DFT results

ε-Ti2N (P42/mnm), at 600 K / DFT-r2SCAN / percentage ratio of third-order to harmonic forces under classical thermal sampling 18 / four-phonon share of heat-carrying phonon scattering in per cent 7 / Wigner coherence term as a percentage of total κ$_L$ 0.00
Sr$_4$SbAsO (I4mm), at 300 K / r²SCAN+rVV10 / percentage ratio of third-order to harmonic forces under classical thermal sampling 17 / four-phonon share of heat-carrying phonon scattering in per cent 12 / Wigner coherence term as a percentage of total κ$_L$ 6
olivine-type Ca$_2$SiSe$_4$, at 600 K / r²SCAN+rVV10 / percentage ratio of third-order to harmonic forces under classical thermal sampling 27 / four-phonon share of heat-carrying phonon scattering in per cent 18 / Wigner coherence term as a percentage of total κ$_L$ 21
barium zinc titanium selenide (BaZnTiSe$_4$) (P4/nbm), at 300 K / r²SCAN+rVV10 / percentage ratio of third-order to harmonic forces under classical thermal sampling 18 / four-phonon share of heat-carrying phonon scattering in per cent 8 / Wigner coherence term as a percentage of total κ$_L$ 6
sillimanite (Al$_2$SiO$_5$), at 600 K / DFT-r2SCAN / percentage ratio of third-order to harmonic forces under classical thermal sampling 17 / four-phonon share of heat-carrying phonon scattering in per cent 13 / Wigner coherence term as a percentage of total κ$_L$ 14
Mg$_2$FeTeO$_6$ (P1), at 300 K / r²SCAN+U / percentage ratio of third-order to harmonic forces under classical thermal sampling 15 / four-phonon share of heat-carrying phonon scattering in per cent 4 / Wigner coherence term as a percentage of total κ$_L$ 3
barium iron scandium oxide (Ba$_2$FeScO$_6$) (Fm-3m), at 600 K / r²SCAN+U / percentage ratio of third-order to harmonic forces under classical thermal sampling 21 / four-phonon share of heat-carrying phonon scattering in per cent 11 / Wigner coherence term as a percentage of total κ$_L$ 11
LiFeSi$_2$O$_6$ (P2$_1$/c), at 600 K / r²SCAN+U / percentage ratio of third-order to harmonic forces under classical thermal sampling 20 / four-phonon share of heat-carrying phonon scattering in per cent 19 / Wigner coherence term as a percentage of total κ$_L$ 37
orthorhombic dysprosium manganite, at 300 K / r²SCAN+U / percentage ratio of third-order to harmonic forces under classical thermal sampling 15 / four-phonon share of heat-carrying phonon scattering in per cent 7 / Wigner coherence term as a percentage of total κ$_L$ 8
Al$_2$SeS$_2$ (C2/m), at 600 K / r²SCAN+rVV10 / percentage ratio of third-order to harmonic forces under classical thermal sampling 24 / four-phonon share of heat-carrying phonon scattering in per cent 26 / Wigner coherence term as a percentage of total κ$_L$ 15
FeSi$_4$P$_4$ (P1), at 600 K / DFT-r2SCAN / percentage ratio of third-order to harmonic forces under classical thermal sampling 18 / four-phonon share of heat-carrying phonon scattering in per cent 6 / Wigner coherence term as a percentage of total κ$_L$ 1
AgAlGe2O6 (C2/c), at 300 K / DFT-r2SCAN / percentage ratio of third-order to harmonic forces under classical thermal sampling 15 / four-phonon share of heat-carrying phonon scattering in per cent 20 / Wigner coherence term as a percentage of total κ$_L$ 30
ordered In$_{0.5}$Ga$_{0.5}$N (I-42d), at 600 K / DFT-r2SCAN / percentage ratio of third-order to harmonic forces under classical thermal sampling 22 / four-phonon share of heat-carrying phonon scattering in per cent 10 / Wigner coherence term as a percentage of total κ$_L$ 1
Cu$_3$NbTe$_2$Se$_2$ (Cmm2), at 300 K / r²SCAN+rVV10 / percentage ratio of third-order to harmonic forces under classical thermal sampling 19 / four-phonon share of heat-carrying phonon scattering in per cent 9 / Wigner coherence term as a percentage of total κ$_L$ 1
CaMg3O4 (Pmmm), at 300 K / DFT-r2SCAN / percentage ratio of third-order to harmonic forces under classical thermal sampling 13 / four-phonon share of heat-carrying phonon scattering in per cent 16 / Wigner coherence term as a percentage of total κ$_L$ 6
yttrium platinum oxide (Y$_2$Pt$_2$O$_7$) (Fd-3m), at 600 K / DFT-r2SCAN / percentage ratio of third-order to harmonic forces under classical thermal sampling 17 / four-phonon share of heat-carrying phonon scattering in per cent 7 / Wigner coherence term as a percentage of total κ$_L$ 6
sodium barium chloride (Na$_4$BaCl$_6$) (Cmcm), at 300 K / r²SCAN+rVV10 / percentage ratio of third-order to harmonic forces under classical thermal sampling 27 / four-phonon share of heat-carrying phonon scattering in per cent 18 / Wigner coherence term as a percentage of total κ$_L$ 29
barium hydride bromide (P4/nmm), at 300 K / r²SCAN+rVV10 / percentage ratio of third-order to harmonic forces under classical thermal sampling 21 / four-phonon share of heat-carrying phonon scattering in per cent 20 / Wigner coherence term as a percentage of total κ$_L$ 3
monoclinic ruthenium tetraphosphide, at 300 K / DFT-r2SCAN / percentage ratio of third-order to harmonic forces under classical thermal sampling 12 / four-phonon share of heat-carrying phonon scattering in per cent 4 / Wigner coherence term as a percentage of total κ$_L$ 1
Ba3Sc2WO9 (P-3m1), at 600 K / DFT-r2SCAN / percentage ratio of third-order to harmonic forces under classical thermal sampling 20 / four-phonon share of heat-carrying phonon scattering in per cent 15 / Wigner coherence term as a percentage of total κ$_L$ 25
bismuth indium telluride (BiIn$_2$Te$_4$) (P4/nnc), at 300 K / r²SCAN+rVV10 / percentage ratio of third-order to harmonic forces under classical thermal sampling 20 / four-phonon share of heat-carrying phonon scattering in per cent 12 / Wigner coherence term as a percentage of total κ$_L$ 6
barium silver tin selenide (BaAg$_2$SnSe$_4$) (I222), at 300 K / r²SCAN+rVV10 / percentage ratio of third-order to harmonic forces under classical thermal sampling 22 / four-phonon share of heat-carrying phonon scattering in per cent 27 / Wigner coherence term as a percentage of total κ$_L$ 27
Ba$_2$GaSbS$_5$ (Pnma), at 600 K / r²SCAN+rVV10 / percentage ratio of third-order to harmonic forces under classical thermal sampling 28 / four-phonon share of heat-carrying phonon scattering in per cent 8 / Wigner coherence term as a percentage of total κ$_L$ 23
Sr2MnO3F (P4/nmm), at 300 K / r²SCAN+U / percentage ratio of third-order to harmonic forces under classical thermal sampling 16 / four-phonon share of heat-carrying phonon scattering in per cent 18 / Wigner coherence term as a percentage of total κ$_L$ 16
Cu2InBSe4 (I-4), at 600 K / DFT-r2SCAN / percentage ratio of third-order to harmonic forces under classical thermal sampling 27 / four-phonon share of heat-carrying phonon scattering in per cent 19 / Wigner coherence term as a percentage of total κ$_L$ 12
barium scandium sulfide (Ba$_3$Sc$_2$S$_6$) (I4/mmm), at 300 K / r²SCAN+rVV10 / percentage ratio of third-order to harmonic forces under classical thermal sampling 18 / four-phonon share of heat-carrying phonon scattering in per cent 12 / Wigner coherence term as a percentage of total κ$_L$ 10
ordered ZnTe$_{0.2}$Se$_{0.8}$ (I-4m2), at 300 K / DFT-r2SCAN / percentage ratio of third-order to harmonic forces under classical thermal sampling 21 / four-phonon share of heat-carrying phonon scattering in per cent 16 / Wigner coherence term as a percentage of total κ$_L$ 1
Nd$_3$CuSiS$_7$ (P6$_3$), at 600 K / DFT-r2SCAN / percentage ratio of third-order to harmonic forces under classical thermal sampling 24 / four-phonon share of heat-carrying phonon scattering in per cent 9 / Wigner coherence term as a percentage of total κ$_L$ 16
rhodium vanadium sulfide (Rh$_3$VS$_4$) (P-43m), at 300 K / DFT-r2SCAN / percentage ratio of third-order to harmonic forces under classical thermal sampling 19 / four-phonon share of heat-carrying phonon scattering in per cent 14 / Wigner coherence term as a percentage of total κ$_L$ 5
ordered Ba$_{0.5}$Ca$_{0.5}$O (Pnma), at 300 K / DFT-r2SCAN / percentage ratio of third-order to harmonic forces under classical thermal sampling 17 / four-phonon share of heat-carrying phonon scattering in per cent 8 / Wigner coherence term as a percentage of total κ$_L$ 10
indium orthophosphate (Pnma), at 300 K / DFT-r2SCAN / percentage ratio of third-order to harmonic forces under classical thermal sampling 13 / four-phonon share of heat-carrying phonon scattering in per cent 11 / Wigner coherence term as a percentage of total κ$_L$ 8
CuSbS3 (R-3), at 300 K / r²SCAN+rVV10 / percentage ratio of third-order to harmonic forces under classical thermal sampling 17 / four-phonon share of heat-carrying phonon scattering in per cent 9 / Wigner coherence term as a percentage of total κ$_L$ 1